Calculated properties

Crystal  Space group  Case  Functional  Result
Na₅O₅Sb  C2/m  -  r²SCAN  density 3.71 g/cm³; energy above competing phases 9 meV/atom; cohesive energy 3.71 eV/atom
BeHgS₂  I4̄2d  -  HSE  computed band gap 2.49 eV
orthorhombic dicalcium germanide  -  -  r²SCAN  shear modulus 24 GPa; Young's modulus 59 GPa
Ca₄N₄Zr  P1̄  (100) surface  r²SCAN  surface energy 1.16 J/m²